We ran r²SCAN on tetragonal Fe4CoNi3 (space group I4/mmm) (+3% uniaxial deformation along [001]) and found that its net magnetization is 1.81 Bohr magnetons per atom.

We ran rev-vdW-DF2 on GeSb2S2Te2 (space group R3m) and found that its cell length a is 4.074 angstrom, its lattice parameter c is 39.43 angstrom, its theoretical density is 5.585 g cm⁻³, its average nearest-neighbor distance is 2.834 angstrom, its min. Te–1NN distance is 2.957 angstrom and its maximum first-shell bond length around tellurium is 3.278 angstrom.